Simulation summary

Within DFT-PBEsol, cubic Rh3Ru (Pm-3m) is found to have a DOS within ~0.4 eV of E_F of 1.240 states/eV per atom. A neutral Sc vacancy (8-fold site) in Sc4IrCu2Zn (R-3m) (32-atom cell) was studied in DFT-PBEsol, where its DOS within ~0.4 eV of E_F equals 0.708 states/eV per atom. Within r2SCAN-L, the neutral Al vacancy (site 5 of 5) in rhombohedral Al9Cu4Pt2 (R3) (periodic cell with 30 atoms) is found to have a DOS within ~0.4 eV of E_F of 0.203 states/eV per atom. orthorhombic MoS8TiV2 (Pmm2) was studied in DFT-r2SCAN, where its DOS within ~0.4 eV of E_F equals 0.373 states/eV per atom, its spin polarization near E_F equals 21.30 % and its highest spin magnetic moment among all atomic sites equals 0.884 Bohr magnetons. Substitutional K on the La site in hexagonal AuLa2Si2Zn (P-6m2) (substituted fraction x = 1/8) was studied in DFT-PBEsol, where its DOS within ~0.4 eV of E_F equals 0.540 states/eV per atom. Within r2SCAN+D3(BJ), monoclinic ordered W0.5Mo0.5STe (P21/m) is found to have a DOS within ~0.4 eV of E_F of 0.288 states/eV per atom. Within DFT-r2SCAN, tetragonal Co2Fe6NiPd3 (P4mm) is found to have a DOS within ~0.4 eV of E_F of 0.610 states/eV per atom, a spin polarization near E_F of -59.50 % and a highest spin magnetic moment among all atomic sites of 3.174 Bohr magnetons. Within DFT-PBEsol, Hf substituting for Fe in L12 Fe3Pt (Pm-3m) (1 in 24) is found to have a DOS within ~0.4 eV of E_F of 1.206 states/eV per atom, a spin polarization near E_F of -24.39 %, a total spin moment per cell of 59.68 Bohr magnetons and a highest spin magnetic moment among all atomic sites of 2.664 Bohr magnetons. Within r2SCAN+rVV10, substitutional In on the Ag site in orthorhombic AgAu2 (Fddd) (substituted fraction x = 1/8) is found to have a DOS within ~0.4 eV of E_F of 0.266 states/eV per atom. Within DFT-r2SCAN, a neutral C interstitial defect in tetragonal Pt3V2 (I4/mmm) (periodic cell with 25 atoms) is found to have a DOS within ~0.4 eV of E_F of 0.743 states/eV per atom. Substitutional F on the N site (next to 6 Hf) in trigonal ordered Hf1.5Zr0.5N (P-3m1) (substituted fraction x = 1/12) was studied in DFT-r2SCAN, where its DOS within ~0.4 eV of E_F equals 0.566 states/eV per atom. La2Rh4GaSn3 (P-4m2) was studied in DFT-PBEsol, where its DOS within ~0.4 eV of E_F equals 0.696 states/eV per atom. A neutral Co-on-Zn antisite (12-fold site) in HfCo4Zn8 (C2/m) (26-atom cell) was studied in DFT-PBEsol, where its DOS within ~0.4 eV of E_F equals 0.755 states/eV per atom, its spin polarization near E_F equals -34.94 %, its total spin moment per cell equals 7.89 Bohr magnetons and its highest spin magnetic moment among all atomic sites equals 0.991 Bohr magnetons. Within MS1, the neutral Sn vacancy in tetragonal Nb2SnTi (P42/mmc) (periodic cell with 32 atoms) (remark: doubtful: the average over energy may be far from the value at the Fermi level itself, and can even change the other way) is found to have a DOS within ~0.4 eV of E_F of 1.215 states/eV per atom. Substitutional Sb on the Cr site in tetragonal CrMnV2 (P4/mmm) (substituted fraction x = 1/8) was studied in DFT-r2SCAN, where its DOS within ~0.4 eV of E_F equals 0.637 states/eV per atom. Substitutional Pb on the As site (3-fold site) in rhombohedral As3Se2 (R-3m) (substituted fraction x = 1/21) was studied in AM05, where its DOS within ~0.4 eV of E_F equals 0.306 states/eV per atom. In experiments on MnSn2 (I4/mcm), the ordered moment is 2.3 μB (tetragonal, for Mn, neutron diffraction). tetragonal MnSn2 (I4/mcm) was studied in DFT-PBEsol, where its DOS within ~0.4 eV of E_F equals 0.604 states/eV per atom, its spin polarization near E_F equals -28.38 % and its highest spin magnetic moment among all atomic sites equals 2.267 Bohr magnetons. Within mBEEF, Nb4GeSe8 (P-1) is found to have a DOS within ~0.4 eV of E_F of 0.494 states/eV per atom. Substitutional Ge on the Ga site in MAX-phase CGaV2 (substituted fraction x = 1/8) was studied in DFT-PBEsol, where its DOS within ~0.4 eV of E_F equals 0.572 states/eV per atom. MnRh4AuGa2 (P4/mmm) was studied in DFT-PBEsol, where its DOS within ~0.4 eV of E_F equals 0.706 states/eV per atom, its spin polarization near E_F equals 35.34 % and its highest spin magnetic moment among all atomic sites equals 2.888 Bohr magnetons. Within DFT-HSE06, Cd substituting for Mg in CaMgIn (I4/mmm) (1 in 10) is found to have a DOS within ~0.4 eV of E_F of 0.485 states/eV per atom. Sn substituting for As in BiAsSe (Pnma) (1 in 8) was studied in DFT-HSE06, where its DOS within ~0.4 eV of E_F equals 0.144 states/eV per atom. Substitutional Sr on the W site in tetragonal BW2 (I4/mcm) (substituted fraction x = 1/16) was studied in DFT (LDA), where its DOS within ~0.4 eV of E_F equals 0.520 states/eV per atom. Within BLYP, hexagonal TaZn2 (P63/mmc) (remark: doubtful: the average over energy may be far from the value at the Fermi level itself, and can even change the other way) is found to have a DOS within ~0.4 eV of E_F of 0.633 states/eV per atom. orthorhombic Al8IrNi2PtRu4 (Fmm2) was studied in DFT-HSE06, where its DOS within ~0.4 eV of E_F equals 0.170 states/eV per atom. Within BEEF-vdW, Mn2CoSb (F-43m) is found to have a DOS within ~0.4 eV of E_F of 0.818 states/eV per atom, a spin polarization near E_F of 75.95 % and a highest spin magnetic moment among all atomic sites of 3.097 Bohr magnetons. Within r2SCAN+rVV10, substitutional Mg on the Si site in tetragonal B2Fe5Si (I4/mcm) (substituted fraction x = 1/4) is found to have a DOS within ~0.4 eV of E_F of 0.503 states/eV per atom, a spin polarization near E_F of -36.26 %, a total spin moment per cell of 45.33 Bohr magnetons and a highest spin magnetic moment among all atomic sites of 2.615 Bohr magnetons. Within DFT-r2SCAN, the neutral Hf vacancy in rhombohedral ordered HfTa0.5Nb0.5C2 (R-3m) (periodic cell with 32 atoms) is found to have a DOS within ~0.4 eV of E_F of 0.219 states/eV per atom. A neutral N vacancy in Ti5Al2C2N (R-3m) (40-atom cell) was studied in r2SCAN+D3(BJ)-ATM, where its DOS within ~0.4 eV of E_F equals 0.434 states/eV per atom. cubic As3Yb4 (I-43d) was studied in TASK, where its DOS within ~0.4 eV of E_F equals 0.578 states/eV per atom. Substitutional Sc on the Nb site in D022 Al3Nb (I4/mmm) (doped with 20% scandium) was studied in WC, where its DOS within ~0.4 eV of E_F equals 0.296 states/eV per atom. Ni2InSn3 (Pn-3m) was studied in DFT (LDA), where its DOS within ~0.4 eV of E_F equals 0.359 states/eV per atom and its highest Γ-point phonon frequency of the simulation cell equals 204.7 cm⁻¹.